Calculated properties

formula & case & theory & remark & rise in potential energy 39.3 fs into the simulation [eV] & rise in potential energy 45.3 fs into the simulation [eV] & rise in potential energy 109.6 fs into the simulation [eV] & rise in potential energy 157.6 fs into the simulation [eV] & rise in potential energy 205.6 fs into the simulation [eV] & rise in potential energy 253.6 fs into the simulation [eV] \\
\hline
H-saturated Si(111) (one H per top Si) after 7.8 nm⁻² of exchange, F replacing H & one impact of a neutral 25 eV Ar atom, θ$_{i}$ = 0°, b = 1.72 Å from F at +1.6 Å and 1.72 Å from Si at 0 Å relative to the top, T$_{slab}$ = 0 K, depth positive below the host's top atom and negative above & r2SCAN molecular dynamics & one trajectory, not a mean & 14.05 & 13.58 & 17.67 & 16.00 & 14.63 & 14.61 \\